Computed values

Calculations on GaN(10-10) whose top Ga and N atoms bear one F and one H respectively, with 3 F substituted for each of 3.0 N per nm² (surface unit cell of 0.99 nm²) with r2SCAN+rVV10 (remark: a rebuilt layer, which a real surface needn't reach; from a provisional projection) yield an average F–Ga ICOHP of added F bonded to 2 Ga of -4.33 eV and a ⟨ICOBI⟩(F–Ga), added F, CN_Ga = 2 of 0.38.
Calculations on Ga on Si's site next to Mg on Si's site in 4H-SiC (space group P63mc) (4H polytype, charge 0, spin 3/2, on the hexagonal site of Si and the quasi-cubic site of Si, about Cs symmetry, nucleus: Mg with 4 C at 2.08 to 2.17 Å, part of the defect, 2.08 Å from the atom with the most spin) with HSE06 (remark: the isotropic part lacks core polarization) yield a ²⁵Mg principal hyperfine coupling constant of smallest magnitude of 8.57 MHz, an intermediate-magnitude principal value of the ²⁵Mg hyperfine tensor of 9.14 MHz and a largest-magnitude ²⁵Mg A-tensor eigenvalue of 10.4 MHz.
With HSE06, we obtain for a Ga dopant on a Mg site complexed with a N dopant on an O site in rocksalt MgO (global-minimum configuration found for each charge state) (remark: not checked against measurements) a P_min (q = 0), lowest principal value of the elastic dipole tensor Pij (P > 0 for expansion) of 0.6 eV, a second-largest principal component of the elastic dipole tensor for charge state 0 (positive if the defect expands the lattice) of 2.5 eV and a highest principal component of the elastic dipole tensor, P_max (charge state 0, positive for expansion of the host) of 2.5 eV.
Calculations on a Ta dopant on a Hf site complexed with a Zr dopant on a Hf site in monoclinic HfO2 (space group P21/c) (charge 0, spin 1/2, about C1 symmetry, nucleus: Ta with 7 O at 2.01 to 2.23 Å, part of the defect and with the most spin) with PBEsol on HSE06 geometries (remark: transition-metal guests' couplings missed their lab check; much of the isotropic part may be the PAW potential's error; the PAW potential made test molecules' isotropic parts too large; the orbital term is left out, and may be large; the isotropic part lacks core polarization) yield an isotropic hyperfine interaction parameter for tantalum-181 of -253 MHz.
Calculations on a threefold-coordinated Si atom with one dangling bond and three O neighbours, near the interface between SiO2 and Si0.75Ge0.25(110) strained to the Si lattice (4.3 Å into the amorphous SiO2 from interface 2, total charge 0, reaction: Si-F + H2O → Si-OH + HF) with HISS (remark: one path at one site in one model; not checked against measurements) yield a ΔE‡ (forward) of 1.39 eV, a reverse barrier of 0.84 eV and a reaction energy (negative = exothermic) of 0.55 eV.
Calculations on H2 adsorbed on ethylbenzene-precovered Ru(10-15) (2.4 PhEt/nm²) (1.69 nm² cell, PhEt: ethylbenzene) with RPBE//rev-vdW-DF2 (remark: the same calculation in rev-vdW-DF2 missed its lab check on clean surfaces; an adsorbed state may be short-lived; it may split as it lands) yield an energy of adsorption (negative = exothermic) of 0.01 eV.
With r2SCAN+rVV10, we obtain for the reaction Al-O + HF → Al-F + H-O of one molecule with one Al-O bond in amorphous MgAl2O4 (at one 1.76 Å bond picked for a low transition state, with the attacked Al bonded to 4 O, and the leaving O to 2 Al and 1 Mg at angles of 109° and 151° to the bond) (remark: a learned potential made the glass; other bonds change too; rough, as the saddle's unstable mode wasn't resolved; the attacked bond doesn't fully break; a higher saddle may lie on the way) a zero-point energy correction to the transition-state energy relative to the free gas and the empty glass of 0.05 eV.
Calculations on one impact of a neutral 35 eV Ar atom on clean Si(100) surface with the p(2×2) buckled-dimer reconstruction (incident along the surface normal, impact point 0.1 Å from the centre of the widest gap among the topmost atoms, path 2.00 Å from Si at 1.4 Å below the top and 0.10 Å from Si at 2.7 Å below the top, substrate at 0 K, depths relative to the highest host atom, positive downward) with r2SCAN molecular dynamics (remark: one trajectory, not a mean) yield a kinetic energy of the target slab 31.1 fs into the simulation of 7.49 eV, a kinetic energy of the target slab 38.8 fs into the simulation of 22.61 eV, a kinetic energy of the target slab 201.2 fs into the simulation of 4.40 eV, a kinetic energy of the target slab 369.2 fs into the simulation of 4.35 eV, a kinetic energy of the target slab 528.2 fs into the simulation of 3.14 eV and a kinetic energy of the target slab 651.2 fs into the simulation of 2.22 eV.
With r2SCAN+rVV10, we obtain for NH3_S defect in free-standing single-layer 2H-WS2 (remark: such values missed their lab check) a charge-state transition level (2+/+) referenced to the VBM of -0.62 eV, a charge-state transition level (2+/+) under the CBM of 2.59 eV and an ε(+2/+1) vs. vacuum of -6.57 eV.
With ωB97M-V//ωB97X-D3(BJ), we obtain for the gas-phase reaction Al(CH3CH(CH3)O)(CH3)2 + SiCl(OSiH3)3 → Al(CH3CH(CH3)O)(CH3)Cl + Si(CH3)(OSiH3)3 (second reactant: a molecular model of a chloride; surface modeled: silica) (remark: another of the model's groups binds in the highest saddle, which may lie too low) an Eckart transmission coefficient for the highest-energy transition state at 100 °C of 1, an Eckart transmission coefficient for the highest-energy transition state at 200 °C of 1, an Eckart transmission coefficient for the highest-energy transition state at 300 °C of 1 and an Eckart transmission coefficient for the highest-energy transition state at 400 °C of 1.
With r2SCAN+rVV10, we obtain for a shorted capacitor of polar (Pca21) Hf0.5Zr0.5O2 (001) between Ti-ended TiN(111) electrodes (8 cation planes thick, ordered alloy, rock-salt TiN strained to fit the film, abrupt single-domain model, polarization counted from cubic fluorite, with 1/2 O added and 1/2 H added for each outermost cation at its top interface, polarized away from the top interface, at the interface that the polarization points away from) (remark: not checked against measurements; the film became distorted at an interface) an out-of-plane separation Δz between the film's outermost cations and the electrode's terminating plane of 2.89 angstrom, a Δz_buckling (first electrode layer) of 0.24 angstrom, a total Bader charge in the interface-side half of the electrode slab of 10.15 e/nm², an average Bader charge of the film's outermost H atoms of -0.60 e, an average Bader charge of the film's outermost O atoms of -1.37 e and a maximum height of the film's H atoms above its outermost cation plane of 1.57 angstrom.
Calculations on the reaction cyclo[C(CH2CH2)CHCHCHCH]* + O* → cyclo[C(CH2CH)CHCHCHCH]* + OH* on Ir(100) with RPBE//rev-vdW-DF2 (remark: not checked against measurements) yield a ΔEr (each adsorbed species calculated separately) of -0.49 eV.
With TASK, we obtain for interstitial O near the interface of amorphous Al2O3 on bixbyite In2O3(001) (0.4 Å into the amorphous Al2O3 from interface 2, bonded to 2 Al + 1 In at charge +2, bonded to 4 Al at charge -2) (remark: one site in one model; one charge is only metastable; the defect moves or rebonds away from this site; its depth differs with its charge; a lower state of another sort isn't counted; the same calculation in HSE06 missed its lab check) an ε(+2/+1) relative to the valence band maximum of bixbyite In2O3 of -0.72 eV.
With HSE06 on r2SCAN geometries, we obtain for an O atom (neighbours Zn at 1.94 Å (which has 4 O), Zn at 1.97 Å (2 O), Ga at 1.97 Å (4 O), In at 2.15 Å (5 O); 3.28 Å from the defect) at an O vacancy holding one H (charge 0; as H on metal; the missing O was bonded to 1 In and 2 Zn; nearest metals Zn at 1.5 Å, Zn at 2.2 Å, In at 2.3 Å, Ga at 3.0 Å and Zn at 3.4 Å) in reduced-density amorphous InGaZnO4 (ρ = 5.53 g cm⁻³) (remark: not checked against measurements; a learned potential made the glass; it may ionize in a larger cell; this form is never the stable one in HSE06) an isotropic component of the ¹⁷O hyperfine tensor of -31.5 MHz, a ¹⁷O hyperfine principal value (smallest in magnitude) of -24.9 MHz, a principal ¹⁷O HFCC (middle in magnitude) of -25.1 MHz and a ¹⁷O HFC tensor principal value of greatest magnitude of -44.5 MHz.
Calculations on a C atom (in C9H17HfN2; bonded to 3 H and N; 2.5 Å above the adsorbate-free surface's top heavy atom; one of 2 alike) of reacted HfCp(NMe2)3 (split into C9H17HfN2 (on Al and N) and C2H6N (on Al)) on bare AlN(10-10) (coverage 0.59 per nm²) with PBEsol ΔSCF on r2SCAN+rVV10 geometries (remark: its lab check passed, but had no case like this; other products may be lower) yield a C 1s core ionization energy (relative to the vacuum level of the surface with no adsorbate, calibrated using one experimental peak) of 290.63 eV.
Calculations on the exchange reaction MoF6(g) + GeH4(g) → MoHF5(g) + GeH3F(g) with transition-state theory with Eckart tunneling on PW6B95-D3(BJ)//ωB97X-D3(BJ) (remark: not checked against measurements) yield a log₁₀[k∞(100 °C)/(cm³ molec⁻¹ s⁻¹)] of -27.8, a log₁₀[k∞(200 °C)/(cm³ molec⁻¹ s⁻¹)] of -24.6, a log₁₀[k∞(300 °C)/(cm³ molec⁻¹ s⁻¹)] of -22.6 and a log₁₀[k∞(400 °C)/(cm³ molec⁻¹ s⁻¹)] of -21.1.